First-principles data

[transition-state theory on r2SCAN+rVV10] non-crystalline HfAl2O5, reaction Al-O + H2O → Al-OH + H-O of one molecule with one Al-O bond, at one 1.75 Å bond picked as typical, with the attacked Al bonded to 4 O, and the leaving O to 1 Al and 2 Hf at angles of 96° and 126° to the bond (remark: not checked against measurements; a learned potential made the glass; other bonds change too; may be several orders of magnitude too high; the search is unsure in glasses with a metal; the attacked bond doesn't fully break; includes a lasting rearrangement of the glass; no tunnelling or back reaction): log10 of the rate per bond in s⁻¹ (in equilibrium with the gas at 1 bar, 25 °C) = -17.4